Calculated properties

| crystal | symmetry | system | functional | lattice thermal conductivity within one 100 nm grain (a) [W/(m K)] | lattice thermal conductivity within one 100 nm grain (b) [W/(m K)] | lattice thermal conductivity within one 100 nm grain (c) [W/(m K)] |
|---|---|---|---|---|---|---|
| AgGaGeSe4 | I-4 | at 300 K | r²SCAN+rVV10 | 1.2 | 1.2 | 1.4 |